Simulation summary

Within r²SCAN, CeMg7NiIn [Immm] is found to have a crystallographic density D_x of 3.51 g/cc, a ΔE vs. competing phases of 87 meV/atom, an atomization energy per atom of 2.39 eV/atom and a D(E_F) of 0.56 per eV per atom.
LaPdAuSnGe [P4/nmm] was studied in r²SCAN, where its net magnetization equals 0.0 Bohr magnetons per atom.
Sr2LaOsO6 [P2_1/c] was studied in HSE, where its E_g (HSE06) equals 2.35 eV.
CsRb2As [Fm-3m] was studied in HSE, where its calculated E_g equals 1.3 eV.